Simulation summary

Na₃Sr₂CaSb₂Bi (Amm2, #38), neutral Bi-site vacancy (VBi), 36-site supercell, all Δμ = 0 relative to the elemental phases by PBEsol (remark: doubtful) → formation energy 2.7 eV
ZnRu₂YLa (Imm2, #44), neutral Y-site vacancy (VY), 30-site supercell, all Δμ = 0 relative to the elemental phases by r2SCAN → formation energy 2.8 eV
Bi₂Ag₉Y (C2/m, #12), neutral Y antisite on the Ag site (YAg) (site 1 of 3), 36-site supercell, all Δμ = 0 relative to the elemental phases by PET-OMAD-S (machine-learned potential) → formation energy -1.0 eV
Sn3Si13 (Cm), neutral Si vacancy (site 5 of 13), 32-atom cell, Si-rich by optB88-vdW (remark: doubtful: it includes the strain energy of another functional's geometry) → formation energy 1.4 eV
CuTiSb (I4/mmm, #139), neutral Cu-site vacancy (VCu), 30-site supercell, all Δμ = 0 relative to the elemental phases by r2SCAN → formation energy 0.2 eV
VMoTe₄ (P3̄m1, #164), neutral Te-site vacancy (v_{Te}) (site 4 of 4), 36-site supercell, all Δμ = 0 relative to the elemental phases by rVV10 → formation energy 1.9 eV
Sn₄In₂CuAu (P3m1, #156), neutral Sn-site vacancy (VSn) (next to 3 Au and 3 Cu), 32-site supercell, all Δμ = 0 relative to the elemental phases by SCAN+rVV10 (remark: doubtful: it includes the strain energy of another functional's geometry) → formation energy 1.4 eV
Al₇GaAs₄Sb₄ (R3, #146), neutral Al-site vacancy (VAl) (site 1 of 3), 32-site supercell, all Δμ = 0 relative to the elemental phases by MACE-MPA-0 (machine-learned potential) → formation energy 1.3 eV
TiHfGe (P4/nmm, #129), neutral Ti antisite on the Hf site (TiHf), 24-site supercell, all Δμ = 0 relative to the elemental phases by PET-OMat-S (machine-learned potential) → formation energy 0.3 eV
PdSr₂Ge₂ (C2/m, #12), neutral Ge-site vacancy (VGe) (9-fold site), 30-site supercell, all Δμ = 0 relative to the elemental phases by PBEsol → formation energy 1.5 eV
Ta₃ZrC₄ (Pmmm, #47), neutral Ta-site vacancy (VTa) (site 2 of 2), 32-site supercell, all Δμ = 0 relative to the elemental phases by r2SCAN (remark: doubtful) → formation energy 4.8 eV
SnGeSi₁₂ (R3m, #160), neutral Si-site vacancy (VSi) (site 8 of 12), 56-site supercell, all Δμ = 0 relative to the elemental phases by AM05 (remark: doubtful: it includes the strain energy of another functional's geometry) → formation energy 3.0 eV
Y₄LaSe₅ (R3̄m, #166), neutral Y-site vacancy (VY) (site 1 of 2), 30-site supercell, all Δμ = 0 relative to the elemental phases by r2SCAN → formation energy 0.5 eV
Co4Ni3 (P63/m), neutral Co vacancy (next to 9 Co and 3 Ni), 28-atom cell, Ni-rich by HSE06 (remark: doubtful: it includes the strain energy of another functional's geometry) → formation energy 0.5 eV
ZnMn₂C (P6₃/mmc, #194), neutral Mn antisite on the Zn site (MnZn), 32-site supercell, all Δμ = 0 relative to the elemental phases by rev-vdW-DF2 (remark: doubtful: it includes the strain energy of another functional's geometry) → formation energy 1.2 eV
ZnMg₇ (P3m1, #156), neutral Mg antisite on the Zn site (MgZn), in the magnesium-rich limit, using a cell of 72 atoms by LAK (remark: doubtful: it includes the strain energy of another functional's geometry) → formation energy 0.0 eV
SnGeSiO6 (P312), neutral Li interstitial, 27-atom cell, from the pure elements by LDA (remark: doubtful: it includes the strain energy of another functional's geometry) → formation energy -0.5 eV
Hf2TiV2S10 (P-3m1), neutral S vacancy (site 2 of 5), 45-atom cell, from the pure elements by PET-OMat-S (machine-learned potential) (remark: doubtful: it includes the strain energy of another functional's geometry) → formation energy 1.5 eV
Hf2SeTe3 (P-3m1), neutral Li interstitial, 36-atom cell, from the pure elements by optB88-vdW (remark: doubtful: it includes the strain energy of another functional's geometry) → formation energy -1.3 eV
Sc3GaAl4N8 (Cm), neutral Cu interstitial, 32-atom cell, from the pure elements by MACE-MPA-0+D3(BJ) (machine-learned potential) → formation energy 3.5 eV
TiSnPt2S8 (P2/m), neutral Sn-on-S antisite (site 4 of 4), 24-atom cell, from the pure elements by PBEsol (remark: doubtful: it includes the strain energy of another functional's geometry) → formation energy 0.9 eV
ZrTi4NbN6 (P3m1), neutral N vacancy (site 4 of 6), 48-atom cell, from the pure elements by vdW-DF2 (remark: doubtful: it includes the strain energy of another functional's geometry) → formation energy 2.6 eV
AlInCu₂O₄ (Pmma, #51), neutral Al-site vacancy (VAl), 32-site supercell, all Δμ = 0 relative to the elemental phases by MACE-MPA-0 (machine-learned potential) → formation energy 8.3 eV
Si₄C (C2/m, #12), neutral Si-site vacancy (VSi) (site 2 of 4), in the silicon-rich limit, using a cell of 30 atoms by SCAN+rVV10 (remark: doubtful: it includes the strain energy of another functional's geometry) → formation energy 2.4 eV
Cs5Br3I2 (C2/m), neutral I interstitial, 30-atom cell, from the pure elements by PBEsol → formation energy 0.5 eV
SnSi₅CGe₅ (Pmm2, #25), neutral Sn-site vacancy (VSn), 48-site supercell, all Δμ = 0 relative to the elemental phases by PBEsol → formation energy -0.1 eV
KCsSb₃ (Fmmm, #69), neutral K-site vacancy (VK), 30-site supercell, all Δμ = 0 relative to the elemental phases by r2SCAN → formation energy 2.1 eV
Sr3La3ScSe8 (R-3m), neutral Se vacancy (5-fold site), 30-atom cell, from the pure elements by r2SCAN+SOC (remark: doubtful: it includes the strain energy of another functional's geometry) → formation energy 5.1 eV
La2Pt3AgSn4 (P-4m2), neutral Pt vacancy (5-fold site), 30-atom cell, from the pure elements by r2SCAN+SOC (remark: doubtful: it includes the strain energy of another functional's geometry) → formation energy 2.0 eV
TiHfN₂ (R3̄m, #166), neutral Hf-site vacancy (VHf), 28-site supercell, all Δμ = 0 relative to the elemental phases by r2SCAN → formation energy 1.7 eV
Al7P5As2 (R3m), neutral Al interstitial, 56-atom cell, from the pure elements by PBEsol (remark: doubtful) → formation energy 3.2 eV
Ga₅Co₈Fe₃ (R3̄m, #166), neutral Fe-site vacancy (VFe) (site 1 of 2), 48-site supercell, all Δμ = 0 relative to the elemental phases by r2SCAN → formation energy 3.2 eV